DFT results

crystal & space group & theory & result \\
\hline
orthorhombic InCd$_{2}$Au$_{2}$CuY$_{3}$ & Amm2 & r²SCAN & mean Bader charge on yttrium atoms 1.73 e; mean Bader charge on copper atoms -0.66 e; mean Bader charge on gold atoms -1.74 e; mean Bader charge on cadmium atoms -0.36 e; mean Bader charge on indium atoms -0.31 e \\
monoclinic InTiHf$_{4}$ & C2/m & r²SCAN & mean Bader charge on hafnium atoms 0.15 e; mean Bader charge on titanium atoms 0.54 e; mean Bader charge on indium atoms -1.16 e \\
rhombohedral Na$_{2}$SrC$_{2}$O$_{6}$ & R$\bar{3}$ & r²SCAN & mean Bader charge on sodium atoms 0.89 e; mean Bader charge on strontium atoms 1.69 e; mean Bader charge on carbon atoms 2.35 e; mean Bader charge on oxygen atoms -1.36 e \\
rhombohedral Zn$_{2}$Au$_{4}$AgMg & R$\bar{3}$m & r²SCAN & mean Bader charge on magnesium atoms 1.64 e; mean Bader charge on silver atoms 0.19 e; mean Bader charge on gold atoms -0.75 e; mean Bader charge on zinc atoms 0.58 e \\
monoclinic In$_{2}$Cu$_{2}$Pd$_{3}$ & C2/m & r²SCAN & mean Bader charge on palladium atoms -0.48 e; mean Bader charge on copper atoms 0.07 e; mean Bader charge on indium atoms 0.66 e \\
monoclinic AlZn$_{4}$Ag & C2/c & r²SCAN & mean Bader charge on silver atoms -0.71 e; mean Bader charge on zinc atoms -0.07 e; mean Bader charge on aluminum atoms 0.98 e \\
Pt3Si & P4/mbm & r²SCAN & mean Bader charge on platinum atoms -0.50 e; mean Bader charge on silicon atoms 1.51 e \\
orthorhombic Ba$_{4}$PAt$_{3}$ & Cmmm & r2SCAN+rVV10 & mean Bader charge on barium atoms 1.21 e; mean Bader charge on phosphorus atoms -2.04 e; mean Bader charge on astatine atoms -0.93 e \\